Computed values

| crystal | space group | system | functional | remark | result |
|---|---|---|---|---|---|
| Y3B | I4/mmm | - | DFT (r2SCAN) | - | formation energy from the elements -0.01 eV/atom |
| Cu2O(SeO3) | P4_1 | - | r2SCAN+U | - | density 5.32 g/cc; energy relative to competing phases 58 meV atom⁻¹ |
| Ba3YN3 | Cmc21 | - | DFT (r2SCAN) | - | density 5.56 g/cc; energy relative to competing phases 87 meV atom⁻¹; E_coh 4.44 eV/atom |
| Ca3Ga3As4 | P2_1/m | - | DFT (r2SCAN) | - | density 4.39 g/cc; energy relative to competing phases 18 meV atom⁻¹; E_coh 3.56 eV/atom |
| Bi | P2_1/m | - | DFT (r2SCAN) | - | formation energy from the elements 0.03 eV/atom |
| FeIr | Pm-3m | - | r2SCAN with spin-orbit coupling in second variation | - | orbital magnetic moment of the most magnetic atom (r2SCAN) 0.079 μB |
| ZrNH | P-62m | - | DFT (r2SCAN) | - | magnetization M 0.00 μB per atom |
| Fe9Ti3O16 | C2 | - | r2SCAN+U | - | magnetization M 1.00 μB per atom |
| Sc2SbTe3 | Cm | - | r2SCAN+rVV10 | - | density 5.50 g/cc; energy relative to competing phases 22 meV atom⁻¹; DOS at E_F 0.16 per eV per atom |
| Co2NiPt | Ama2 | - | DFT (r2SCAN) | - | rigidity modulus 86 GPa; modulus of elasticity 229 GPa |
| Mg2InSbN4 | Pmn2_1 | - | r2SCANh | - | calculated minimum direct band gap 2.22 eV; density 5.13 g/cc; energy relative to competing phases 17 meV atom⁻¹ |
| VWCr2 | Pmma | - | DFT (r2SCAN) | - | density 10.09 g/cc; energy relative to competing phases 22 meV atom⁻¹; E_coh 4.92 eV/atom; DOS at E_F 0.40 per eV per atom |
| Zr6Pb3C2O | P6_3/mcm | (11-22) surface plane | DFT (r2SCAN) | - | E_surf 1.35 J/m^2 |
| V4Fe8Ga3Si | Pm-3m | (110) surface plane | DFT (r2SCAN) | - | E_surf 2.27 J/m^2 |
| YSe2F | C2 | - | r2SCAN+rVV10 | - | density 4.78 g/cc; energy relative to competing phases 49 meV atom⁻¹; E_coh 5.05 eV/atom |
| Fe2Ni2Ir | P-4m2 | - | DFT (r2SCAN) | the magnetic order is undecided | highest magnetic moment on any atom 3.19 μB; saturation magnetization 0.85 T; magnitude of the spin polarization at the Fermi level 4 %; E(lowest non-FM order) − E(FM) -4 meV per magnetic atom |
| CoSnO3 | R3c | - | DFT (r2SCAN) | - | formation energy from the elements -1.53 eV/atom |
| Co3Ga | P4/mmm | (103) surface plane | DFT (r2SCAN) | - | E_vac − E_F 4.59 eV |
| Ti2Co3IrIn2 | P4/nmm | - | DFT (r2SCAN) | - | rigidity modulus 89 GPa; modulus of elasticity 227 GPa |
| Sc12Ni5In | Immm | (101) surface plane, without spin polarization | DFT (r2SCAN) | - | E_vac − E_F 3.83 eV |
| Zr3Be3Si2B | Fdd2 | - | DFT (r2SCAN) | - | K_0 153 GPa |
| CoWBO6 | P4/nnc | - | r2SCAN+U | - | formation energy from the elements -1.84 eV/atom |
| V2GeAs | P2_1/m | (101) surface plane | DFT (r2SCAN) | - | E_surf 1.55 J/m^2 |
| FeVO2(OH)2 | P21/m | - | r2SCAN+U | - | highest magnetic moment on any atom 3.92 μB; saturation magnetization 0.00 T; E(lowest non-FM order) − E(FM) -110 meV per magnetic atom |
| Ni2Cu | P-3m1 | double counting: fixed, kelvin: 600 | PBEsol+DMFT at 600 K with a fixed double counting | - | relative DMFT spectral weight of the magnetic ions at the poorer gap edge (taken as 0 for no gap or a gap set by a wide band) 0.00 % |
| CoGaO3 | C2/m | without spin polarization | r2SCAN+U | - | formation energy from the elements -1.64 eV/atom |
| CoPd2Au6Zn9 | P-31m | - | DFT (r2SCAN) | - | rigidity modulus 21 GPa; modulus of elasticity 61 GPa |
| Cu2O3 | Fdd2 | - | SCAN | - | density 5.97 g/cc |
| AlV2F9 | P-3m1 | - | PBEsol+DMFT at 600 K, paramagnetic | - | highest DMFT-calculated instantaneous local moment along the quantization axis 2.08 μB; largest dynamically screened local magnetic moment along a single axis in the paramagnetic phase (DMFT) 1.97 μB; paramagnetic DFT+DMFT gap 2.4 eV |
| ZrGaSi2 | P-1 | - | DFT (r2SCAN) | - | magnetization M 0.00 μB per atom |
| Zn2Au2O3 | C2/c | - | DFT (r2SCAN) | - | magnetization M 0.00 μB per atom |
| HgNiSe2 | P1 | - | r2SCAN+rVV10 | - | volume 20.9 Å3/atom |